DFT results

| compound | symmetry | functional | states at the Fermi level [per eV per atom] |
|---|---|---|---|
| AgFe13Pr6 | I4/mcm | r2SCAN meta-GGA | 0.84 |
| AuNbSe2 | P63/mmc | r2SCAN meta-GGA | 0.10 |
| Y2Ag2Sn | P4/mbm | r2SCAN meta-GGA | 0.50 |
| B6MoSc2 | P6/mmm | r2SCAN meta-GGA | 0.13 |
| CeGePd | Pnma | r2SCAN meta-GGA | 0.72 |
| Fe5RuTi6 | Immm | r2SCAN meta-GGA | 0.19 |
| Ge2NiYb | Immm | r2SCAN meta-GGA | 0.62 |
| Co2In5La4 | P2/m | r2SCAN meta-GGA | 0.65 |
| AuPd6W | P4/mmm | r2SCAN meta-GGA | 0.34 |
| Ca2Pt2Si3 | Cmcm | r2SCAN meta-GGA | 0.26 |
| Rh4Ti3Zn | R-3m | r2SCAN meta-GGA | 1.15 |
| TiCuAuGa | F-43m | r2SCAN meta-GGA | 0.46 |
| Ni12Sn3Te | P4/mmm | r2SCAN meta-GGA | 0.47 |
| Ag12MgZn6 | R-3 | r2SCAN meta-GGA | 0.26 |
| Ca2N3Ru | Cmce | r2SCAN meta-GGA | 0.44 |
| CuO15V6 | P1 | r2SCAN+U | 0.21 |